amorphous InGaZnO4 (cooled at 3 K/ps), O atom (of a hydroxyl; neighbours In at 2.11 Å (which has 6 O), In at 2.14 Å (6 O); H at 0.980 Å; 0.98 Å from the defect) at interstitial H (charge +1; as a hydroxyl; nearest metals In at 2.6 Å, Zn at 2.6 Å, In at 2.6 Å, Ga at 2.7 Å and Zn at 2.9 Å); r²SCAN (remark: not checked against measurements; a learned potential made the glass; includes a lasting rearrangement of the glass; without the cell's charged background, about 0.2 eV higher per unit of positive charge; with the core hole its sign may differ); initial-state O 1s binding-energy shift (relative to its element's mean in the defect-free film): 0.44 eV; initial-state O 1s binding-energy shift (relative to the same atom without the defect): 0.87 eV